DFT (r2SCAN) run on InGa4P2Sb3 (R3m), (11-20) surface, 4.2 Å film finished: electron affinity = 3.7 eV
hybrid DFT (HSE06) run on orthorhombic CrF8Mn2Sr (Cmmm), (100) surface plane, t_film = 10.5 Å (remark: not the ground state) finished: electron affinity = 2.7 eV
DFT (LDA) run on GeTe, sheet finished: electron affinity = 4.1 eV
hybrid DFT (HSE06) run on orthorhombic BaNOY (Pca21), (110) surface plane, t_film = 10.9 Å finished: electron affinity = 0.8 eV
rVV10 run on monoclinic Se5Sn (C2/m), sheet, 1-layer finished: electron affinity = 5.4 eV
hybrid DFT (HSE06) run on scandium oxybromide, neutral antisite scandium on the bromine sublattice in a sheet, periodic cell with 24 atoms (remark: doubtful) finished: electron affinity = 2.6 eV
DFT (PBEsol) run on MgSnAt4, sheet finished: electron affinity = 3.5 eV
hybrid DFT (HSE06) run on orthorhombic Al2AsP (Pca21), (100) surface plane, t_film = 13.6 Å finished: electron affinity = 4.0 eV
rVV10 run on cubic lead polonide (Fm-3m), (001) surface plane, t_film = 6.6 Å finished: electron affinity = 3.6 eV
HISS run on Ge6Se8Sn, neutral selenium monovacancy (next to 2 Ge and 1 Sn) in a sheet, periodic cell with 30 atoms finished: electron affinity = 4.4 eV
DFT (PBEsol) run on tetragonal AsGaIn4P4 (I-4m2), (100) surface plane, t_film = 6.2 Å finished: electron affinity = 4.8 eV
DFT (r2SCAN) run on trigonal Cl6CsLiSn (P312), (11-20) surface plane, t_film = 6.5 Å finished: electron affinity = 4.1 eV
DFT (LDA) run on orthorhombic MoS3SeW (Pmc21), sheet, 1-layer (remark: doubtful) finished: electron affinity = 4.3 eV
r2SCAN+D3(BJ) run on monoclinic Ca5Se6Sr (C2/m), (010) surface plane, t_film = 12.6 Å finished: electron affinity = 2.5 eV
DFT (LDA) run on triclinic Au2F8Sn (P-1), sheet, 2-layer stack finished: electron affinity = 7.4 eV
r2SCAN+SOC run on tetragonal CGe4Sn (I-4m2), (100) surface plane, H-passivated thin film, t = 3.8 Å finished: electron affinity = 3.9 eV
hybrid DFT (HSE06) run on rhombohedral CoF6Sn (R-3), (10-10) surface plane, t_film = 4.5 Å finished: electron affinity = 6.0 eV
hybrid DFT (HSE06) run on hexagonal BiCsSn (P63mc), (11-20) surface plane, t_film = 9.2 Å finished: electron affinity = 2.7 eV
r2SCAN+D3(BJ) run on orthorhombic gallium monoxide (Immm), (010) surface plane, t_film = 9.9 Å finished: electron affinity = 2.9 eV
DFT (LDA) run on tetragonal Br2ORb4 (I4/mmm), (100) surface plane, t_film = 13.5 Å finished: electron affinity = 2.2 eV
vdW-DF-cx run on Sc2Te3 (R-3), (10-10) surface, 8.1 Å film finished: electron affinity = 4.5 eV
r2SCAN+rVV10 run on Ca2PbBr6 (P-31m), (10-10) surface, 18.9 Å film finished: electron affinity = 2.4 eV
HSE12s run on monoclinic Cd2Hg2S5Zn (Cm), (010) surface plane, t_film = 6.1 Å finished: electron affinity = 4.0 eV
hybrid DFT (HSE06) run on tetragonal AuBaNiP (P4/nmm), (101) surface plane, t_film = 3.7 Å (remark: doubtful: this k-mesh is coarse for a metal) finished: electron affinity = 4.0 eV